Q: What does r2SCAN with half a core hole give for an O atom (neighbours Zn at 1.96 Å (which has 4 O), In at 2.04 Å (4 O), In at 2.13 Å (6 O), Zn at 2.15 Å (3 O); 2.62 Å from the defect) at an O vacancy (charge 0; the missing O was bonded to 1 In, 1 Ga and 2 Zn; nearest metals Zn at 1.7 Å, Ga at 1.8 Å, Zn at 2.3 Å, In at 2.4 Å and Zn at 2.9 Å) in amorphous InGaZnO4 (cooled at 3 K/ps) (1 eV broadening, energy scale calibrated to ZnO's measured peak) (remark: such values missed their lab check; a learned potential made the glass)?
A: The onset of the O K-edge absorption (where the cross-section reaches 0.25 Mb) is 531.05 eV, the centroid of the O K-edge absorption (over 528 to 548 eV) is 538.44 eV, the peak energy of the O K-edge absorption (1st of 4 peaks) is 531.8 eV, the peak energy of the O K-edge absorption (2nd of 4 peaks) is 534.9 eV, the peak energy of the O K-edge absorption (3rd of 4 peaks) is 537.4 eV and the peak energy of the O K-edge absorption (4th of 4 peaks) is 539.7 eV.